DFT results

At the HSE06 level, Au on Ge's site in rutile GeO2 (P42/mnm) (charge -1, spin 1, about D2h symmetry, nucleus: Ge with 6 O at 1.81 to 1.92 Å, 3.47 Å from the atom with the most spin, mean of 4 alike) (remark: the isotropic part lacks core polarization) shows an isotropic ⁷³Ge hyperfine coupling a of -3.22 MHz and an axial ⁷³Ge hyperfine coupling b (A∥ = a + 2b) of -0.20 MHz.